{"compound": "am-InGaZnO4", "system": "O atom (bonded to 1 In, 1 Ga and 1 Zn; 2.52 Å from the defect) at interstitial H (charge +1; as a hydroxyl; nearest metals Ga at 2.3 Å, Zn at 2.5 Å, Zn at 2.5 Å, In at 2.6 Å and Zn at 2.7 Å)", "method": "LAK on r2SCAN geometries", "remark": "such values missed their lab check; a learned potential made the glass", "C_Q (e²qQ/h) of ¹⁷O [MHz]": 4.91}